Calculated properties

PBEsol gives Co₄NiCu₅ (space group Cm, monoclinic) ((100) plane strained biaxially by +2.4%) a lattice constant a of 8.966 Å, a lattice constant b of 2.509 Å, a lattice constant c of 9.929 Å, a density of 9.106 g/cm³, a mean distance to the nearest neighbour of 2.413 Å and a shortest distance from Ni to its first shell of neighbours of 2.421 Å.